First-principles data

CaTaNbO6 (calcium tantalum niobium oxide) in Cm, No. 8 | AM05 | E_f -2.98 eV atom⁻¹
Zr-Ag-Ga compound Zr4AgGa in I422, No. 97 | LDA (remark: doubtful: it includes the strain energy of another functional's geometry) | E_f -0.24 eV atom⁻¹
Ti2SiGe3 in P3m1, No. 156 | PBEsol | E_f 0.38 eV atom⁻¹
Zr-Ag compound ZrAg2 in I4/mmm, No. 139 | MS2 (remark: doubtful: it includes the strain energy of another functional's geometry) | E_f -0.11 eV atom⁻¹
ZrSrO2S in P4mm, No. 99 | r2SCAN | E_f -3.17 eV atom⁻¹
Ti-Ni-Al compound Ti2NiAl8 in P4/mmm, No. 123 | r2SCAN | E_f -0.44 eV atom⁻¹
Tl2GeS in I-42d, No. 122 | PBEsol+D3(BJ) | E_f 0.07 eV atom⁻¹
BeMgGe2P4 in I-4, No. 82 | r2SCAN | E_f -0.32 eV atom⁻¹
Pt-Zn-Sn compound Pt2Zn2Sn in P-3m1, No. 164 | r2SCAN | E_f -0.42 eV atom⁻¹
PdGeTe4 in P2/m, No. 10 | vdW-DF-cx | E_f -0.11 eV atom⁻¹
Ca-Ir-Ru-Sn compound CaIrRuSn2 in I-4m2, No. 119 | LDA (remark: doubtful: it includes the strain energy of another functional's geometry) | E_f -0.27 eV atom⁻¹
Zr2RuN3 (zirconium ruthenium nitride) in P-3m1, No. 164 | PBEsol | E_f -1.20 eV atom⁻¹